Simulation summary

rhombohedral ZrCoF6 in R-3 by r2SCAN+U -> Co 3d orbital occupancy per atom 7.1, occupied Co 3d band centre relative to the VBM -2.00 eV, Zr 4d orbital occupancy per atom 1.5, occupied Zr 4d band centre relative to the VBM -4.89 eV, F 2p orbital occupancy per atom 5.6, occupied F 2p band centre relative to the VBM -3.93 eV
YbRhAl in Pnma by DFT (r2SCAN) -> unscreened Drude plasma energy 3.23 eV, lowest bare plasma energy over all polarisations 2.67 eV, energy of the lowest plasmon mode 14.90 eV, −Re(ε)/Im(ε) at a wavelength of 633 nm 0.23, αs (opaque sample) 38 %, fraction of daylight transmitted by a 10-nm-thick film 25 %
C4H12N2O8SeU in C2/m by hybrid DFT (HSE06) -> computed smallest direct band-gap energy Eg,dir 4.40 eV, computed band gap including spin-orbit coupling 4.10 eV, computed minimum direct band gap with spin-orbit coupling 4.12 eV
SnPd14Mg in P4/mmm by DFT (r2SCAN) -> shortest Mg–Pd distance 2.77 Å, minimum Pd–Pd interatomic distance 2.78 Å, shortest Pd–Sn distance 2.78 Å
InPtY4 in F-43m by DFT (r2SCAN) -> plasma energy ħω_p 1.46 eV, square root of the mean-square Fermi velocity 1.57 ×10⁵ m/s, product of resistivity and mean free path 39.6 ×10⁻¹⁶ Ω m²
Rh4RuLa2B4 in Fmmm by DFT (r2SCAN) -> lanthanum 5d density of states at the Fermi energy per eV per lanthanum atom 0.24, lanthanum 4f density of states at the Fermi energy per eV per lanthanum atom 0.033, ruthenium 4d density of states at the Fermi energy per eV per ruthenium atom 0.16, rhodium 4d density of states at the Fermi energy per eV per rhodium atom 0.096, boron 2p density of states at the Fermi energy per eV per boron atom 0.086
GdAlO3 in Imma by DFT (r2SCAN) -> volumetric mass density 7.49 g/cc; vs experiment: GdAlO3 (perovskite, Pnma): density = 7.4 g/cm³ (theoretical full density)
UNaK2Cl6 in P21/c by r2SCAN+U -> computed energy band gap 2.6 eV
Y4Na5Si4O16F in I-4 by DFT (r2SCAN) -> average Bader charge of Na 0.89 e, average Bader charge of Y 2.29 e, average Bader charge of Si 3.30 e, average Bader charge of O -1.62 e, average Bader charge of F -0.85 e
RbNp2Cl8 in P-1 by r2SCAN+U -> current spin polarization 100 %
SnGa14Mg in Amm2 by DFT (r2SCAN) -> density of states at the Fermi energy 0.38 per eV per atom
YMgZn4 in F-43m by DFT (r2SCAN) -> perceptual lightness L* 89, CIE a* 1, b* -1, colour coordinate C* (CIELAB) 2
GaZn3Ir2Ba2 in Cm by DFT (r2SCAN) -> reflectivity at 450 nm 50 %, reflectivity at 550 nm 55 %, reflectivity at 633 nm 55 %, reflectivity at 650 nm 55 %
MnCs3O4 in Imm2 by r2SCAN + spin-orbit coupling -> orbital moment of Mn for a-axis magnetisation -0.023 Bohr magnetons, Mn orbital moment for magnetization along the b axis -0.023 Bohr magnetons
C10H13AgO2S2 in P-1 by r2SCAN+rVV10 -> computed smallest direct band-gap energy Eg,dir 2.78 eV
MgPb2Cl6 in P42/mnm by r2SCAN+rVV10 -> EFG Vzz (Pb) -5.04 ×10²¹ V/m², EFG asymmetry parameter η at the Pb site 0.68, EFG Vzz (Mg) -0.27 ×10²¹ V/m², EFG asymmetry parameter η at the Mg site 0.29, absolute value of the nuclear quadrupole coupling constant of magnesium 1.28 MHz, frequency of the uppermost Mg NQR line 0.378 MHz
C19H15BBrNO2 in P-1 by hybrid DFT (HSE06) -> computed energy band gap 2.7 eV
Na3ScBr6 in P-31c by r2SCAN+rVV10 -> in-plane (ab) electron effective mass 28 mₑ, electron mass parallel to the c-axis 13 mₑ
Ca2Pd2Zn15 in R-3m by DFT (r2SCAN) -> plasma energy ħω_p 4.36 eV, square root of the mean-square Fermi velocity 6.73 ×10⁵ m/s, product of resistivity and mean free path 18.7 ×10⁻¹⁶ Ω m², ωp,min 3.93 eV, highest plasma frequency ωp in any direction 5.10 eV, best-axis ρλ 14.4 ×10⁻¹⁶ Ω m²
Al3FeSc2 in R-3m by DFT (r2SCAN) -> perceptual lightness L* 76, CIE a* -2, b* 2, colour coordinate C* (CIELAB) 3
AuRbC2 in P4/mmm by DFT (r2SCAN) -> minimum C–C interatomic distance 1.24 Å, shortest Au–C distance 1.98 Å, shortest Rb–C distance 3.24 Å
HgMgS2 in P-4m2 by DFT (r2SCAN) -> conduction-band effective mass 0.20 mₑ
C8H8Cl2CoN4S2 in C2/c by r2SCAN+rVV10 -> hole effective mass mh* at 3° to the [101] axis 14 mₑ
C7H6Cl2N2S in P-1 by r2SCAN+rVV10 -> C 2p orbital occupancy per atom 2.6, occupied C 2p band centre relative to the VBM -5.39 eV, H 1s orbital occupancy per atom 0.6, occupied H 1s band centre relative to the VBM -6.98 eV, N 2p orbital occupancy per atom 3.9, occupied N 2p band centre relative to the VBM -5.92 eV
Zr6C2O in Pnnm by DFT (r2SCAN) -> shear modulus 70.7 GPa, modulus of elasticity in tension 184 GPa, ν 0.30, volumetric mass density 6.48 g/cc, bulk modulus B 152 GPa, elastic anisotropy index Aᵁ 0.24
Zn3Au2Sr in C2/m by DFT (r2SCAN) -> hyperbolic spectral bandwidth Δ(ħω) 0.00 eV, avg. Im ε_inter for λ from 800 to 2500 nm 56
La3PdN in Pnma by DFT (r2SCAN) -> real relative permittivity (n² − k²) at 633 nm -2.6, imaginary dielectric function ε2(633 nm) 11
AlRuFeMn in F-43m by DFT (r2SCAN) -> slope of ln(magnetic moment) vs. ln(volume) 1.45, bulk modulus B 152 GPa
KHgNiCl6 in C2 by r2SCAN+U+rVV10 -> absolute value of the spin moment μS at the Ni site (SOC included) 1.62 Bohr magnetons, total spin magnetization with SOC 1.01 μB per formula unit
BaHgNpBr6 in P312 by r2SCAN+rVV10 shifted to the HSE06 gap -> computed energy difference ΔE (absorption onset minus band gap) 0.15 eV, direct absorption edge (α = 10 μm⁻¹) 1.36 eV, coefficient of direct absorption for 589 nm light 0.32 per μm, ideal solar cell efficiency η (thickness L = 0.5 μm, direct absorption) 15.6 %
C7H7Cl2NO2S in P-1 by hybrid DFT (HSE06) -> computed energy band gap 4.6 eV
URb2Br5F in Cm by hybrid DFT (HSE06) -> computed energy band gap 3.2 eV